formula & space group & case & theory & remark & result \\
\hline
NiVTe2 & P-3m1 & (01-12) surface & r2SCAN meta-GGA & - & WF 4.84 eV \\
SrCo₂(AsO₄)₂ & I4₁cd & - & r²SCAN+U & - & shear modulus of elasticity 48 GPa; Young's modulus E 123 GPa \\
Li2CdSiSe4 & I-4 & (100) surface & band alignment in G0W0 (on r²SCAN's bands) & about 1.0 eV less on a face of like energy; a learned potential puts a cut that couldn't be used 0.10 J/m² lower & E_CBM − E(H⁺/H₂) at pH 7 (G0W0, vacuum energy scale) 1.06 eV; G₀W₀ minimum band-edge margin for overall water splitting at neutral pH on the lowest-energy surface 1.06 eV \\
HfZr₃ & P6₃/mmc & - & r2SCAN meta-GGA & −0.82 eV and −1.09 eV on other faces & meta-GGA (r2SCAN) adsorption energy for *H -1.21 eV \\
BiZn₂₄Ga₂₃O₂₄N₂₄ & Cm & - & HSE06 hybrid DFT & - & calculated band gap 2.11 eV \\
ditungsten carbide(1 0 1) surface & Pbcn & - & DFT (PBEsol) & - & surface energy σ 3.20 J/m² \\
Li₄Mn₃Ti₅O₁₆ & Cm & - & r²SCAN+U & - & average volume per atom 10.4 Å³ per atom \\
SrNdCoO4 & I4mm & (110) surface & band alignment (HSE06, as a correction to r²SCAN) & - & minimum carrier injection barrier from InP at the lowest-energy surface in HSE06 0.48 eV \\
MgAu5Ga & P4/mmm & (112) surface & r2SCAN meta-GGA & - & surface energy σ 0.80 J/m² \\
NiIr₇ & Fm-3m & - & r2SCAN meta-GGA & - & E_f 0.01 eV atom⁻¹ \\
PtGa₃(NO₂)₄(NO₃)₁₆(3 1 -1) surface & C2 & - & r²SCAN+rVV10 & perhaps lowered by a distortion & surface energy σ 0.20 J/m² \\
MnNi₃Ga(1 1 0) surface & C2/c & - & r2SCAN meta-GGA & - & surface energy σ 2.00 J/m² \\
La₃Ni₂Si₂N₃ & I4/mmm & - & r2SCAN meta-GGA & - & shear modulus of elasticity 72 GPa; Young's modulus E 186 GPa \\
SrAu₂S₂ & I4₁/amd & - & HSE06 hybrid DFT & - & calculated band gap 2.57 eV \\
Hf₄Bi₃Te & Pmmn & - & r2SCAN meta-GGA & - & average volume per atom 27.0 Å³ per atom \\
SrSmAl₃O₇ & Cmm2 & - & r2SCAN meta-GGA & - & shear modulus of elasticity 60 GPa; Young's modulus E 155 GPa \\
SrSnGeO₅ & P-1 & - & HSE06 hybrid DFT & - & calculated smallest direct band-gap energy E_g,dir 4.52 eV; calculated electronic band gap E_g with SOC included 4.42 eV \\
ZnHfO₃ & R3c & - & HSE06 hybrid DFT & - & calculated smallest direct band-gap energy E_g,dir 5.38 eV \\
Y₃ZrO & Pm-3m & - & r2SCAN meta-GGA & - & average volume per atom 23.3 Å³ per atom \\
Li2Ca4Si4O13 & P-1 & - & r2SCAN meta-GGA & - & hole polaron level above the VBM 2.70 eV; self-trapping energy E_ST of a hole 1.278 eV \\
Y3Mg2Tl & P-3m1 & - & r2SCAN meta-GGA & - & net magnetic moment μ 0.00 μ_B/atom \\
La₃Sc₅O₁₂ & Ia-3d & - & r2SCAN meta-GGA & - & hole polaron level above the VBM 1.46 eV; self-trapping energy E_ST of a hole 0.372 eV \\
ScNb₂Al₄(3 0 1) surface & I4/mmm & - & DFT (PBEsol) & - & WF 3.94 eV \\
Mn₅Co₆Al & Cmmm & - & r2SCAN meta-GGA & - & E_f -0.20 eV atom⁻¹ \\